DFT results

Task: estimate the vdW-DF2 result for YScN2 in P4/mmm (+2% uniaxial strain along [110], other dimensions held).
Answer: E(ε) − E(0) 4.927 meV per atom and uniaxial stress σ (positive in tension) 5.473 GPa

Task: estimate the HSEsol result for Al2PSb in P-4m2.
Answer: calculated E_gap 1.20 eV